Simulation summary

Within rev-vdW-DF2, the band of the rock of CH3 bonded to Si (mixed with the antisymmetric Si-C stretch of CH3 bonded to Si; the 3rd highest in wavenumber of 3 such; 2 modes per cell) at the reacting site after the step N-H* + SiMe3(NMe2) → N-SiMe3* + HNMe2 on AlN(10-10), with one NH2 on each top Al and one H on each top N (0.9 nm² cell) (remark: not checked against measurements; the product may have lower forms) is found to have an IR intensity per cell from the dynamic dipole normal to the surface of 0.7 km/mol.

Within LAK on r2SCAN geometries, an O atom (bonded to 2 In and 1 Ga; 3.68 Å from the defect) at an O vacancy holding two H (charge +2; as one H on metal and a hydroxyl; the missing O was bonded to 2 In, 1 Ga and 1 Zn; nearest metals Ga at 2.0 Å, In at 2.2 Å, Zn at 2.5 Å, In at 2.5 Å and Zn at 3.2 Å) in amorphous InGaZnO4 (remark: such values missed their lab check; a learned potential made the glass) is found to have a C_Q (e²qQ/h) of ¹⁷O of 4.30 MHz.

The Y_{Zr} defect in hafnium zirconate [Cmmm, no. 65] was studied in DD-RSH-CAM (remark: a lower state may be missing; the carriers may be the host's own; a charge may not be stable; this method missed its lab check), where its (+/0) charge transition level above the VBM equals 0.83 eV and its donor ionization energy (+/0) equals 5.62 eV.

Within HSE06 on r2SCAN geometries, an O atom (bonded to 4 In; 3.46 Å from the defect) at interstitial H (charge +1; as a hydroxyl; nearest metals Zn at 2.2 Å, In at 2.6 Å, In at 2.7 Å, In at 2.8 Å and In at 2.9 Å) in non-crystalline In–Ga–Zn oxide with [In]:[Ga]:[Zn] = 10:1:1 (remark: such values missed their lab check; a learned potential made the glass) is found to have a C_Q (e²qQ/h) of ¹⁷O of 2.66 MHz.

the gas-phase reaction [GaH2(NEtMe)]2 → 2 GaH2(NEtMe) was studied in a collision-limit estimate on PBE0-D3(BJ) (remark: not checked against measurements), where its upper-limit estimate of log10(k_∞ / s⁻¹) at T = 200 °C equals 0.4, its upper-limit estimate of log10(k_∞ / s⁻¹) at T = 300 °C equals 3.9 and its upper-limit estimate of log10(k_∞ / s⁻¹) at T = 400 °C equals 6.4.

Within LAK on r2SCAN geometries, GaAs (F-43m) at a substitutional Se doping level of 3.4×10²⁰ cm⁻³ (As-site dopant fraction x = 1.56%) (periodic array of neutral dopants, at the undoped r2SCAN lattice, no spin-orbit coupling) (remark: not checked against measurements; the sampled k-points may miss some valleys) is found to have a Fermi energy above the conduction band edge for jellium doping of the pure host to the same electron density of 0.479 eV.

Within DFT-r2SCAN, a Ga atom (bonded to 4 O; to 5 O without the defect; 3.68 Å from the defect) at interstitial H (charge -1; as H on metal; nearest metals Ga at 1.6 Å, Ga at 2.9 Å, Ga at 3.1 Å, In at 3.2 Å and In at 3.2 Å) in amorphous In-Ga-Zn oxide (In:Ga:Zn = 1:4:1) (remark: not checked against measurements; a learned potential made the glass; usually not the lowest form at this charge; includes a lasting rearrangement of the glass; without the cell's charged background, about 0.2 eV higher per unit of positive charge; with the core hole its sign may differ) is found to have a ΔE_B(Ga 1s, initial state) with respect to the pristine-film Ga average of 0.16 eV and a Ga 1s binding energy shift in the initial-state approximation, relative to the same atom without the defect of -0.07 eV.

an adlayer of atomic Si on Si-terminated PtSi(011) (axes b < a < c) (1.58 nm² cell) was studied in r2SCAN+rVV10//rev-vdW-DF2 (remark: not checked against measurements), where its average formation energy per adsorbate with respect to SiH4 and H2 gases, 0.6 adsorbates/nm² equals 0.05 eV, its average formation energy per adsorbate with respect to SiH4 and H2 gases, 10.1 adsorbates/nm² equals -0.10 eV, its average formation energy per adsorbate with respect to SiH4 and H2 gases, 12.7 adsorbates/nm² equals -0.06 eV and its average formation energy per adsorbate with respect to SiH4 and H2 gases, 15.8 adsorbates/nm² equals -0.04 eV.

Within DFT-PBEsol, In2Ir [Fddd, no. 70] (r2SCAN structure, axes a < b < c) is found to have a Sharvin conductance per unit area through the (001) plane of 0.490 ×10¹⁵ S/m², a Sharvin conductance per unit area through the (100) plane of 0.593 ×10¹⁵ S/m², a Sharvin conductance per unit area through the (010) plane of 0.493 ×10¹⁵ S/m², a Sharvin conductance per unit area through the (110) plane of 0.558 ×10¹⁵ S/m², a Sharvin conductance per unit area through the (101) plane of 0.586 ×10¹⁵ S/m² and a Sharvin conductance per unit area through the (011) plane of 0.494 ×10¹⁵ S/m².

Within optB88-vdW//r2SCAN+rVV10, the reaction Mo(MeCp)(CO)2(NO) → O* + C8H7MoNO2* (Mo(MeCp)(CO)2(NO) = dicarbonyl(methylcyclopentadienyl)(nitrosyl)molybdenum) at a full inhibitor layer of bis(dimethylamino)dimethylsilane (bound by SiMe2(NMe2)2 → SiC4H12N* + C2H6N*; 1.3 per nm²) on bare W(110) (1.48 nm² cell) (remark: not checked against measurements; a spectator ligand has slipped on or left its metal; the inhibitors move aside, over an unknown barrier) is found to have a ΔE_rxn (separated reactants → adsorbed products) of -3.53 eV.

Within rev-vdW-DF2 on r2SCAN+rVV10 geometries, the reaction B-N + H2 → B-H + H-N of one molecule with one B-N bond in threefold-coordinated (sp²) amorphous BN (at one 1.44 Å bond picked as typical, with the attacked B bonded to 3 N, and the leaving N to 3 B at angles of 110° and 119° to the bond) (remark: not checked against measurements; the glass is a bond-switching model) is found to have a ΔE(free molecule + empty glass → pre-reaction complex) of -0.05 eV.

P21/c ZrO2 with 9.38% of the cations replaced by Zn, charge-balanced by O vacancies at 4.69% site concentration (stress-free, one quasi-random Zr29Zn3O61 cell) was studied in DFT (LDA) (remark: not checked against measurements), where its smallest pseudocubic lattice constant equals 5.103 Å, its intermediate pseudo-cubic cell parameter equals 5.117 Å and its long-axis lattice parameter of the pseudocubic cell equals 5.252 Å.

Within HISS, an N vacancy near the interface of Si3N4 on the polar faces of GaN (1.4 Å into the amorphous Si3N4 from interface 2, the N face, (000-1), of GaN against Si3N4, at a site bonded to 3 Si) (remark: one site in one model; a metastable level in HSE06; the same calculation in HSE06 missed its lab check) is found to have a defect transition level (+1/0) above E_V of GaN of 3.65 eV.

Within PBEsol ΔSCF on r2SCAN+rVV10 geometries, a surface O atom (bonded to Si, and to Zn of the adsorbate; 0.2 Å below the adsorbate-free surface's top heavy atom) beside the adsorbed product of the step Zn-O-H* + Hf(NMe2)4 → Zn-O-Hf(NMe2)3* + HNMe2 (earlier: ZnMe2 binds at O-H and loses Me as CH4, then H2O replaces the grafted group's Me with OH, releasing CH4) on α-cristobalite SiO2(101) with 4.9 single silanols per nm² (coverage 0.61 per nm²) (remark: its lab check passed, but had no case like this; the product may have lower forms) is found to have an O 1s binding energy (referenced to the vacuum level of the adsorbate-free surface, calibrated to one measured line) of 536.16 eV and an O 1s chemical shift referenced to the substrate's own O 1s line of -1.78 eV.

the reaction SiH3N(CH3)2* → N(CH3)2* + SiH3* on Si-terminated IrSi(011) (axes b < a < c) precovered with 3.8 PF3 per nm² (1.57 nm² cell) was studied in harmonic transition-state theory on rev-vdW-DF2 (remark: this method missed its lab check on clean surfaces' barriers; only an estimate, as no saddle converged; may be too fast, as any rise to the separated fragments isn't counted), where its log₁₀ of the forward rate constant k_f (s⁻¹) at 200 °C equals -2.0, its log₁₀ of the forward rate constant k_f (s⁻¹) at 300 °C equals 0.6, its log₁₀ of the forward rate constant k_f (s⁻¹) at 400 °C equals 2.5 and its base-10 logarithm of the reaction probability per incident gas molecule at 300 °C, if not blocked by the layer equals -12.8.

the gas-phase dissociation AlH(OMe)2⁺ → Al(OMe)2 + H⁺ was studied in ωB97M-V//ωB97X-D3(BJ) (remark: not checked against measurements), where its dissociation energy at 0 K equals 7.48 eV.

Within r2SCAN ΔSCF on r2SCAN+rVV10 geometries, a Si atom (bonded to 2 Cl, and to O of the surface) of intact adsorbed SiCl2 on amorphous Al2O3 with 7.2 OH per nm² (coverage 0.90 per nm²) (remark: not checked against measurements; one small patch, and a learned potential made the glass; the surface is metastable, as it has a lower form; at best metastable, as a reacted form is lower; a bond of the surface opens) is found to have a Si 2p3/2 binding energy shift relative to Si bonded to 2 Cl in gas-phase SiCl2 of -2.61 eV, a Si 2p3/2 BE shift, initial-state part (reference: Si bonded to 2 Cl in gas-phase SiCl2) of -1.38 eV and a Si 2p3/2 core-level shift minus its initial-state part, relative to Si bonded to 2 Cl in gas-phase SiCl2 of -1.23 eV.

gaseous HfMe(NMe2) (name: (dimethylamido)(methyl)hafnium) was studied in ωB97M-V//ωB97X-D3(BJ) (remark: not checked against measurements; the spin-orbit correction may lower a closed shell slightly too much; more diffuse functions might bind the anion more), where its electron affinity (adiabatic) equals 0.10 eV.

the gas-phase reaction GaMe3(OMe2) → GaMe3 + Me2O was studied in PBE0-D3(BJ), where its Ga-O internuclear distance to the outgoing ligand in the undissociated reactant equals 2.229 Å, its Σ(Wiberg-Mayer bond orders) to the leaving ligand equals 0.27, its relaxed force constant of the bond that breaks equals 42 N/m, its sum of Bader atomic charges over the leaving ligand in the reactant equals 0.04 e and its electronic bond dissociation energy without fragment relaxation equals 64 kJ mol⁻¹.

Within DFT-r2SCAN, an O atom (bonded to 1 In, 1 Ga and 1 Zn; 2.80 Å from the defect) at an O vacancy holding two H (charge +2; as one H on metal and a hydroxyl; the missing O was bonded to 2 In, 1 Ga and 1 Zn; nearest metals Ga at 1.7 Å, In at 2.2 Å, Zn at 2.6 Å, In at 2.7 Å and Ga at 3.7 Å) in non-crystalline In–Ga–Zn oxide with [In]:[Ga]:[Zn] = 1:3:2 (remark: not checked against measurements; a learned potential made the glass; without the cell's charged background, about 0.2 eV higher per unit of positive charge; with the core hole its sign may differ) is found to have a ΔE_B(O 1s, initial state) with respect to the pristine-film O average of 0.40 eV and an O 1s binding energy shift in the initial-state approximation, relative to the same atom without the defect of 0.56 eV.

An ordered monolayer of the phosphonic acid C4H11O3P (R-PO(OH)2 → RPO3H* + H*, R = butyl, H* on a surface anion) on clean (001) surface of monoclinic WO3 (3.69 molecules per nm², 2 per cell) was studied in rev-vdW-DF2 (remark: not checked against measurements; protons moved, so the layer isn't quite the equation's product), where its average reaction energy per adsorbate (uncoated surface and gas as reference, negative = favourable) equals -2.18 eV and its SAM formation energy per area vs the unfunctionalized surface and gas-phase precursor (favorable when negative) equals -8.1 eV/nm².

Within rev-vdW-DF2 with HSE06 band edges, B on Ga's site in wurtzite GaN [P63mc] (with the pure elements as reservoirs) (remark: not checked against measurements) is found to have a defect formation enthalpy with the Fermi energy at midgap of 0.14 eV and a most stable charge state with the Fermi level at midgap of 0.00 e.

Within ωB97M-V/C-PCM//B3LYP-D4, the cleavage of the Si–O bond by H2SO4 in water for the SiF3-OSiH3 cluster model of SiO2 (3 further explicit waters, etchant at 1 mol/L, its parts already together, associative path) (remark: this method missed its lab check) is found to have a Gibbs energy change ΔG for forming the prereaction complex from the separated reactants at 25 °C of 34.6 kJ mol⁻¹, a Gibbs free energy of the first intermediate (adduct) relative to the separated reactants at 25 °C of 54.4 kJ mol⁻¹, a relative Gibbs energy of the adduct INT2 (25 °C, separated reactants as zero) of 64.5 kJ mol⁻¹, a Gibbs free energy of TS3 (Si-O bond cleavage) relative to the separated reactants at 25 °C of 67.0 kJ mol⁻¹ and a product-complex free energy at 25 °C, referenced to the free reactants of 59.2 kJ mol⁻¹.

CoCp2 adsorbed on hydroxylated monoclinic HfO2(-111), with 2.3 terminal OH, 2.3 bridging OH and 2.3 H2O per nm² (coverage 0.76 per nm², intact) was studied in r2SCAN+rVV10 (remark: not checked against measurements), where its electronic adsorption energy ΔE_ads, exothermic negative equals -0.84 eV.

Within RPBE, Sb occupying Si sites at the coincidence-lattice interface of tetragonal WSi2(110) against Ti-terminated TiN(111) (one solute atom per 0.71 nm², matched at 4:9 surface cells, rotated by 0.2°, TiN strained by 1.2% and 0.4%) (remark: not checked against measurements; an idealized interface, with no sites tried inside the TiN) is found to have an impurity segregation energy at the most favourable site with respect to a substitutional lattice site in bulk WSi2 (negative = exothermic) of -0.76 eV.

Within transition-state theory on rev-vdW-DF2//r2SCAN+rVV10, RuO4 adsorbed on a full inhibitor layer of isopropanol (bound by iPrOH → C3H7O* + ½ H2; 3.8 per nm²) on clean (0001) surface of ruthenium (1.57 nm² cell) (remark: not checked against measurements; the inhibitors move aside, over an unknown barrier; with estimated vibrations) is found to have an Arrhenius desorption activation energy of the intact molecule at 250 °C of 3.99 eV, a log10 of the molecular desorption rate constant in s⁻¹ at 150 °C of -30.3, a log10 of the molecular desorption rate constant in s⁻¹ at 250 °C of -21.2 and a log10 of the molecular desorption rate constant in s⁻¹ at 350 °C of -15.1.

Within r2SCAN+rVV10, the band of the symmetric Mo-O stretch of O bonded to Mo (one mode per cell) at the reacting site after the step Si-H* + MoO2Cl2 → Si-MoO2Cl* + HCl on 4H-SiC(0001), with one H on each top Si atom (1.0 nm² cell) (remark: the product may have lower forms) is found to have a harmonic frequency ω of 1028 1/cm and an ω_harm (D in place of H) of 1028 1/cm.

Within rev-vdW-DF2, cyclopentadienyl adsorbates on iridium (211) (1.09 nm² cell) is found to have a φ (coverage 3.7 nm⁻²) of 3.67 eV and an average Bader charge per adsorbate at a coverage of 3.7 nm⁻² of -0.30 e.

The Al_{i} defect in YAl2 [Fd-3m, no. 227] (in an open site, not as a dumbbell, lowest such form found) was studied in r2SCAN + dilute-defect thermodynamics (remark: not checked against measurements), where its effective defect formation energy E_f,eff from the local Arrhenius slope of concentration at 300 °C, stoichiometric compound equals 3.86 eV, its effective defect formation energy E_f,eff from the local Arrhenius slope of concentration at 300 °C, off-stoichiometric with 0.2 at.% excess Al equals 3.27 eV and its effective defect formation energy E_f,eff from the local Arrhenius slope of concentration at 300 °C, off-stoichiometric with 0.2 at.% excess Y equals 4.57 eV.

Within rev-vdW-DF2 on r2SCAN+rVV10 geometries, one In adatom on unsupported graphene with a tri-vacancy (remark: the same calculation in r2SCAN+rVV10 missed its lab check) is found to have an adsorption energy at the most stable site, relative to the isolated atom (positive = bound) of 2.31 eV, a ΔE_TS for atom permeation, referenced to the gas-phase atom of -2.28 eV, an energy relative to an adatom on the pristine sheet at its deepest site of -1.36 eV and a ΔE_TS for passing through the sheet (ref. adatom on pristine sheet) of -1.34 eV.

The reaction N-H* + Ru(EtCp)2 → N-Ru(EtCp)* + EtCpH (Ru(EtCp)2 = bis(ethylcyclopentadienyl)ruthenium) at a full inhibitor layer of pivalic acid (bound by tBuCOOH + NH2* → C5H9O2* + NH3; 3.4 per nm²), less one molecule per cell, on amorphous Si3N4 with 4.3 NH2 and 4.3 NH per nm² (1.16 nm² cell) was studied in r2SCAN+rVV10 (remark: not checked against measurements; its edge-sharing tetrahedra may be unusually reactive; one patch of a glass that a learned potential made; the slab has a lower form), where its ΔE_rxn (separated reactants → adsorbed products) equals 2.68 eV and its reaction energy from the separated reactants to the separated products equals 2.34 eV.

AgYSb2 [P4/nmm, no. 129] (r2SCAN structure) was studied in r2SCAN with spin–orbit coupling + Boltzmann transport with a constant relaxation time (remark: the same calculation in r2SCAN missed its lab check on Hall coefficients for a constant mean free path; a component's sign depends on the scattering that is assumed; may not be converged; so anisotropic that a polycrystal's value can lie far from the mean), where its ordinary R_H at 295 K (H ∥ a, low-field limit, negative if electron-like) equals -31.9 ×10⁻¹⁰ m³/C, its ordinary Hall coefficient R_0 in the low-field limit (T = 295 K, H ∥ c, negative for electrons) equals -2.37 ×10⁻¹⁰ m³/C and its ordinary ⟨R_H⟩ (295 K, B → 0, orientation average) equals -22.1 ×10⁻¹⁰ m³/C.